Calculated properties

When interstitial Li at the C core of the 90° Shockley partial in SiC in F-43m (Burgers vector 1/6⟨112⟩, line along ⟨110⟩, glide plane (111), core structure: glide set, with the double-period reconstruction, one defect per 12.3 Å of line) is calculated with HSE06 on r2SCAN geometries (remark: the same calculation in r2SCAN missed its lab check in Si), the binding energy to the dislocation (positive if they attract, charge +1) is 0.86 eV. We ran HSE06 on r2SCAN geometries on substitutional S on the P site at the Ga-core 30° Shockley partial in cubic GaP in F-43m (Burgers vector 1/6⟨112⟩, line along ⟨110⟩, glide plane (111), core structure: glide set, with its core atoms paired along the line, one defect per 15.4 Å of line) (remark: the same calculation in r2SCAN missed its lab check in Si; includes the potential of a charged line, which depends on the cell) and found that its binding energy to the dislocation (positive if they attract, charge +1) is 0.42 eV. When Cu_i at the 30° Zn-core Shockley partial in cubic ZnSe in F-43m (Burgers vector 1/6⟨112⟩, line along ⟨110⟩, glide plane (111), core structure: glide set, unreconstructed, one defect per 16.0 Å of line) is calculated with HSE06 on r2SCAN geometries (remark: the same calculation in r2SCAN missed its lab check in Si; only the best place tried, as it's hardly bound or is repelled; includes the potential of a charged line, which depends on the cell), the binding energy to the dislocation (positive if they attract, charge +1) is -0.06 eV. We ran DFT-r2SCAN on Se replacing Si at a full screw dislocation in cubic Si in Fd-3m (Burgers vector 1/2⟨110⟩, line along ⟨110⟩, core structure: glide set, reconstructed with a double period, one defect per 15.4 Å of line) (remark: this method missed its lab check; the clean core has a lower form, which was corrected for) and found that its binding energy to the dislocation (positive if they attract, charge +1) is 0.99 eV and its binding energy to the dislocation (positive if they attract, charge 0) is 1.20 eV. When substitutional Si on the Al site at the Sb-core 30° Shockley partial in cubic AlSb in F-43m (Burgers vector 1/6⟨112⟩, line along ⟨110⟩, glide plane (111), core structure: glide set, with its core atoms paired along the line, one defect per 17.5 Å of line) is calculated with DFT-r2SCAN (remark: this method missed its lab check in Si; the core shifts or is rebuilt, so it depends on the defects' spacing; includes the potential of a charged line, which depends on the cell), the binding energy to the dislocation (positive if they attract, Fermi level at mid-gap, charge -1 at the core and +1 in the bulk) is 0.51 eV, the binding energy to the dislocation (positive if they attract, charge +1) is 0.06 eV and the binding energy to the dislocation (positive if they attract, charge -1) is 1.61 eV. When substitutional S on the P site at the P-core 30° Shockley partial in cubic InP in F-43m (Burgers vector 1/6⟨112⟩, line along ⟨110⟩, glide plane (111), core structure: glide set, with its core atoms paired along the line, one defect per 16.7 Å of line) is calculated with HSE06 on r2SCAN geometries (remark: the same calculation in r2SCAN missed its lab check in Si; includes the potential of a charged line, which depends on the cell), the binding energy to the dislocation (positive if they attract, Fermi level 0.55 eV above the valence band) is 0.03 eV and the binding energy to the dislocation (positive if they attract, Fermi level 1.29 eV above the valence band) is 1.16 eV. When interstitial Cl at the 60° dislocation with Burgers vector b = 1/2⟨110⟩ in cubic Pt in Fm-3m (dislocation with b = 1/2⟨110⟩ lying along ⟨110⟩ in the (111) slip plane, defect–image distance 8.3 Å along the line) is calculated with RPBE on PBEsol geometries (remark: the same calculation in r2SCAN missed its lab check in other metals), the binding energy to the dislocation (positive if they attract) is 3.81 eV. We ran r2SCAN on PBEsol geometries on Ga substituting for W at a ⟨100⟩ edge dislocation in cubic W in Im-3m (b = ⟨100⟩, ξ ∥ ⟨011⟩, (011) glide plane, defect repeated periodically every 8.9 Å along the line) (remark: this method missed its lab check) and found that its binding energy to the dislocation (positive if they attract) is 1.81 eV. When H_i at the core of the undissociated screw dislocation in cubic BN in F-43m (1/2⟨110⟩ Burgers vector, ⟨110⟩ line direction, most stable core configuration found, defect spacing 10.2 Å along the line) is calculated with HSE06 on r2SCAN geometries (remark: the same calculation in r2SCAN missed its lab check in Si), the binding energy to the dislocation (positive if they attract, charge +1) is 2.93 eV, the binding energy to the dislocation (positive if they attract, charge 0) is 3.89 eV and the binding energy to the dislocation (positive if they attract, charge -1) is 4.52 eV. When Cu interstitial at the 90° Shockley partial dislocation in cubic Ge in Fd-3m (Burgers vector 1/6⟨112⟩, line along ⟨110⟩, glide plane (111), core structure: glide set, with the single-period reconstruction, one defect per 16.1 Å of line) is calculated with DFT-r2SCAN (remark: this method missed its lab check in Si; the clean core has a lower form, which was corrected for), the binding energy to the dislocation (positive if they attract, Fermi level at mid-gap, charge -1 at the core and +1 in the bulk) is 0.81 eV and the binding energy to the dislocation (positive if they attract, charge +1) is 0.48 eV. We ran dielectric-dependent r2SCAN hybrid on r2SCAN geometries on substitutional Mg on the Zn site at the S-core 30° Shockley partial in cubic ZnS in F-43m (Burgers vector 1/6⟨112⟩, line along ⟨110⟩, glide plane (111), core structure: glide set, unreconstructed, one defect per 15.2 Å of line) (remark: the same calculation in r2SCAN missed its lab check in Si) and found that its binding energy to the dislocation (positive if they attract, charge 0) is 0.19 eV. We ran dielectric-dependent r2SCAN hybrid on r2SCAN geometries on Au substituting for Ga at the As core of the full 60° dislocation in cubic GaAs in F-43m (Burgers vector 1/2⟨110⟩, line along ⟨110⟩, glide plane (111), core structure: glide set, with a 5/7 ring and a single period, one defect per 16.0 Å of line) (remark: the same calculation in r2SCAN missed its lab check in Si) and found that its binding energy to the dislocation (positive if they attract, Fermi level at mid-gap, charge 0 at the core and -1 in the bulk) is 1.16 eV. When interstitial nitrogen at the prism-plane ⟨a⟩-type edge dislocation in hexagonal Zr in P63/mmc (b = 1/3⟨11-20⟩, line direction [0001], slip plane (1-100), one defect per 10.2 Å of dislocation line) is calculated with DFT-PBEsol (remark: the same calculation in r2SCAN missed its lab check in other metals), the binding energy to the dislocation (positive if they attract) is 0.11 eV. When interstitial Mg at the threading edge (a-type) dislocation in AlN in P63mc (Burgers vector 1/3⟨11-20⟩, line along [0001], glide plane (1-100), core structure: 4 ring, one defect per 10.0 Å of line) is calculated with DFT-r2SCAN (remark: this method missed its lab check in Si; the clean core has a lower form, which was corrected for; the core shifts or is rebuilt, so it depends on the defects' spacing), the binding energy to the dislocation (positive if they attract, Fermi level at mid-gap, charge 0 at the core and +2 in the bulk) is 5.09 eV, the binding energy to the dislocation (positive if they attract, charge +2) is 3.36 eV, the binding energy to the dislocation (positive if they attract, charge +1) is 6.34 eV, the binding energy to the dislocation (positive if they attract, charge 0) is 8.45 eV and the binding energy to the dislocation (positive if they attract, charge -1) is 10.60 eV. When Al on Cd's site at the Cd core of the 30° Shockley partial in CdTe in F-43m (Burgers vector 1/6⟨112⟩, line along ⟨110⟩, glide plane (111), core structure: glide set, unreconstructed, one defect per 18.5 Å of line) is calculated with DFT-r2SCAN (remark: this method missed its lab check in Si; only the best place tried, as it's hardly bound or is repelled; includes the potential of a charged line, which depends on the cell), the binding energy to the dislocation (positive if they attract, charge +1) is -0.15 eV. When N-site Se at an a+c mixed threading dislocation (TMD) in hexagonal GaN in P63mc (Burgers vector b = 1/3⟨11-23⟩, ξ ∥ [0001], glide plane (1-100), most stable core structure found, defect spacing of 10.4 Å along the dislocation line) is calculated with DFT-r2SCAN (remark: this method missed its lab check in Si; may not be converged with the cell's size), the binding energy to the dislocation (positive if they attract, charge +1) is 2.56 eV.